Compound  Method  Remark  Result
orthorhombic LiC(101) on tetragonal SnO2(100)  r²SCAN+rVV10  -  work of separation 0.942 J/m²; shortest distance across 1.81 Å; interface dipole -2.42 eV
cubic Au(100) on tetragonal Cu2ZnGeSe4(001), lattice match 2  r²SCAN+rVV10  this method failed a lab check: work of separation  work of separation 1.12 J/m²
trigonal AgScSe2(0001) on trigonal SrMg2As2(0001), lattice match 2  r²SCAN+rVV10  -  work of separation 1.42 J/m²; shortest distance across 2.61 Å; interface dipole -0.129 eV
Ru(0001)/VN(110) interface  r²SCAN+rVV10  -  work of separation 4.18 J/m²; work of adhesion (at most twice the metal's surface energy) 4.18 J/m²; contact angle 73.3 degrees; spacing 1.78 Å
rhombohedral B13C2(01-15) on hexagonal NbN(10-10)  r²SCAN+rVV10  -  work of separation 2.97 J/m²; shortest distance across 1.48 Å; contact potential -0.776 eV
Immm CsO(010) on P63/mmc MoSe2(0001)  r²SCAN+rVV10  -  work of separation 0.382 J/m²; shortest distance across 3.24 Å; interface dipole -1.82 eV
cubic LaPd3(111) on cubic YPd3(111)  r²SCAN+rVV10  -  work of separation 3.24 J/m²; shortest distance across 2.92 Å; contact potential -0.595 eV
tetragonal Ag2ZnSnS4(001) on rhombohedral YI3(0001)  r²SCAN+rVV10  -  work of separation 0.286 J/m²; shortest distance across 2.99 Å; interface dipole 0.625 eV
P63/mmc LiO(11-20) on I-42d CuAlSe2(110), fit 2  r²SCAN+rVV10  -  work of separation 1.12 J/m²; shortest distance across 1.70 Å; interface dipole -0.530 eV
rhombohedral Bi(0001) on cubic YMg(100)  r²SCAN+rVV10  -  work of separation 1.91 J/m²; shortest distance across 2.97 Å; contact potential 1.03 eV
AgMg(110)/polar orthorhombic hafnia-structured HfO2(210) interface  r²SCAN+rVV10  this method failed a lab check: a work of adhesion's change between two substrates  work of separation 1.43 J/m²; work of adhesion (at most twice the metal's surface energy) 1.43 J/m²; contact angle 71.9 degrees
Fm-3m Pt(111) on P63/mmc Tc(10-11), fit 3  r²SCAN+rVV10  -  work of separation 5.95 J/m²; shortest distance across 2.68 Å; contact potential 1.03 eV
orthorhombic AlInN2(100) [wurtzite (11-20)] on tetragonal BaWO4(001)  r²SCAN+rVV10  -  work of separation 1.91 J/m²; shortest distance across 1.85 Å; interface dipole 1.23 eV
Pm-3n Nb3Pt(110) on Pbcn Mo2C(010)  r²SCAN+rVV10  -  work of separation 5.16 J/m²; shortest distance across 2.10 Å; contact potential -0.319 eV
cubic TiC(100) on hexagonal Ru(10-10)  r²SCAN+rVV10  -  work of separation 3.89 J/m²; shortest distance across 1.99 Å; contact potential -0.226 eV
P63/mmc Ti(10-10) on P21/c ZrO2(110)  r²SCAN+rVV10  this method failed a lab check: work of separation  work of separation 2.77 J/m²
orthorhombic Bi2MoO6(120) on monoclinic Ca3V2O8(201)  r²SCAN+rVV10  -  work of separation 0.873 J/m²; shortest distance across 2.22 Å; interface dipole 0.521 eV
tetragonal WO3(001) on tetragonal NdSF(001)  r²SCAN+rVV10  -  work of separation 0.713 J/m²; shortest distance across 2.29 Å
Au(111)/rutile-structured GeO2(100) interface  r²SCAN+rVV10  this method failed a lab check: a work of adhesion's change between two substrates  work of separation 0.490 J/m²; work of adhesion (at most twice the metal's surface energy) 0.490 J/m²; contact angle 127 degrees
orthorhombic ScSi(111) on W(110) (Im-3m)  r²SCAN+rVV10  -  work of separation 4.33 J/m²; shortest distance across 2.53 Å; contact potential -0.839 eV
two-layer B2S2O9  r²SCAN+rVV10  -  work of separation 0.235 J/m²; shear stiffness 49.2 GPa/nm; gap between the layers' outermost nuclei 1.36 Å
hexagonal NbN(10-10) on monoclinic LaVO4(011)  r²SCAN+rVV10  this method failed a lab check: work of separation  work of separation 0.588 J/m²
Pm-3m PdCu3(111) on P63/m Ca5P3O12F(0001)  r²SCAN+rVV10  this method failed a lab check: work of separation  work of separation 0.570 J/m²
monoclinic Ta2O5(100) on tetragonal MgF2(110)  r²SCAN+rVV10  -  work of separation 0.974 J/m²; shortest distance across 2.01 Å; interface dipole -0.213 eV